1. Y$_{2}$Ni$_{3}$RhP$_{4}$ [P$\bar{4}$m2]: DFT (r2SCAN) centroid of the occupied P 3p PDOS (E$_{F}$ = 0) -4.99 eV